DFT results

initially bare cubic TaN(100), then modified (N replaced by O: 5.2 per nm²), recoil ejection of N from the surface, N atom 2.38 Å below the topmost atom, with 4 N-Ta bonds to the surface, 11.41 eV recoil along the outward surface normal, 0.77 nm² cell, 0 K, single trajectory by r2SCAN molecular dynamics -> kinetic energy of the N along the normal (at 54.76 fs) 0.90 eV, kinetic energy of the N along the normal (at 70.9 fs) 0.78 eV, kinetic energy of the N along the normal (at 85.61 fs) 0.74 eV, kinetic energy of the N along the normal (at 102.33 fs) 0.71 eV